Calculated properties

We ran r2SCAN+rVV10 on In2Te5(I) and found that its rigidity modulus is 10 GPa and its tensile modulus is 27 GPa. We ran r²SCAN on CdZnSbAs [P2_12_12_1] (temperature: 300) and found that its r2SCAN Boltzmann-transport lattice thermal conductivity κl along the best-conducting direction at 300 K is 1.82 W m-1 K-1, its average LTC at 300 K excluding isotope scattering, from r2SCAN Boltzmann transport calculations is 1.63 W m-1 K-1, its four-phonon contribution to the total scattering rate of heat-carrying phonons at 300 K (BTE, r2SCAN) is 10.0 %, its MFP below which phonons contribute 50% of κ_lat at 300 K (r²SCAN, BTE) is 82.9 nm, its phononic thermal conductivity κph parallel to the crystallographic a axis at 300 K from the BTE at the r2SCAN level is 1.41 W m-1 K-1 and its b-axis κl at T = 300 K obtained by solving the BTE with the r²SCAN functional is 1.64 W m-1 K-1. We ran r²SCAN on Zr4Nb4Ni [Cmcm] (spin-orbit: if heavy) and found that its r2SCAN logarithmically averaged phonon energy ħω_log, with the spin-orbit coupling correction if any is 13.0 meV, its intrinsic London penetration depth from r²SCAN, with any correction for spin-orbit coupling is 78 nm, its clean-limit coherence length is 19 nm, its relative spread of the superconducting gap over the Fermi surface (r2SCAN, with any SOC correction) is 29 % and its r2SCAN λ⟨ω²⟩ with spin-orbit correction where applied is 241 meV². When LiLuMo2O8 [I-4] is calculated with HSE06, the mean atomic volume is 11.9 Å^3/atom. When MgFeRhO4 [Imma] is calculated with r2SCAN+U, the mean atomic volume is 10.7 Å^3/atom. We ran r²SCAN on CsRbHfWB2O9 [P2_1] and found that its mean atomic volume is 18.2 Å^3/atom. We ran r²SCAN on Ca2Rh3In [R-3m] and found that its bulk modulus K is 111 GPa. When CuGa3As2Te2 [P-4m2] is calculated with r2SCAN+rVV10, the mean atomic volume is 24.6 Å^3/atom. When AgHg2GaTe4 [I-4] is calculated with HSE06+D3, the mean atomic volume is 31.3 Å^3/atom. When MnCrF6 [P-1] (temperature: 300) is calculated with Boltzmann equation in PET-OMat, on a structure that the potential relaxed and DFT didn't, the MLIP-BTE fraction of phonon thermal conductivity arising from intermode tunneling at 300 K is 8.01 %, the four-phonon scattering fraction for heat-carrying phonons at 300 K (BTE, MLIP) is 8.3 %, the phonon MFP at 50% of cumulative κL at 300 K from the Boltzmann transport equation with an MLIP is 13.2 nm, the a-axis lattice thermal conductivity at 300 K (BTE, machine-learned potential) is 6.02 W m-1 K-1, the lattice thermal conductivity along the b axis at 300 K from the Boltzmann transport equation with a machine-learning potential is 6.71 W m-1 K-1 and the κL along c at 300 K (MLIP-BTE) is 5.37 W m-1 K-1. We ran HSE06+D3 on BaCu2O4 [Cmmm] and found that its magnetic moment is 0.00 μB per atom. We ran r2SCAN+rVV10 on the ZrBr2 (0001) surface [P6_3/mmc] and found that its ionisation energy is 3.85 eV. We ran r²SCAN on KSc4B4O2N [P-3m1] and found that its density is 3.72 g/cm^3, its energy above the lowest-energy combination of other phases is 83 meV/atom, its E_coh per atom is 6.10 eV/atom and its D(EF) is 0.20 per eV per atom. We ran GGA-PBEsol on KPd2Te2 [I4/mmm] and found that its heat of formation is -0.50 eV/atom. When GaSbO4 [P-42_1m] is calculated with r²SCAN, the mean atomic volume is 10.8 Å^3/atom. When Mg8Ni3Mn2O13 [P-1] (temperature: 300) is calculated with Boltzmann equation in PET-OMat, on a structure that the potential relaxed and DFT didn't, the mean ratio of phonon linewidth to phonon frequency at 300 K from the Boltzmann equation with MLIP force constants is 1.40 %, the four-phonon scattering fraction for heat-carrying phonons at 300 K (BTE, MLIP) is 4.0 % and the phonon MFP at 50% of cumulative κL at 300 K from the Boltzmann transport equation with an MLIP is 50.2 nm.